{"compound": "RbCuSe (rubidium copper selenide)", "space_group": "P63/mmc, No. 194", "system": "neutral V_Se center", "method": "r²SCAN", "net moment change per monovacancy (ΔM_vac) [μ_B]": 0.00}
{"compound": "YGaF6 (yttrium gallium fluoride)", "space_group": "R-3, No. 148", "method": "HSE06", "computed direct band gap [eV]": 9.37}
{"compound": "SmNi4Sb (samarium nickel antimonide)", "space_group": "Cmmm, No. 65", "method": "PBEsol", "volume [Å³/atom]": 15.0}
{"compound": "Si with 25% Ge, doped with 10^19.85 cm⁻³ Ga, grown at 900 °C", "method": "r2SCAN", "log₁₀ of the free-hole density nh in cm⁻³": 19.85, "acceptor ionization energy [eV]": 0.0320, "dopant supersaturation [eV]": -0.280}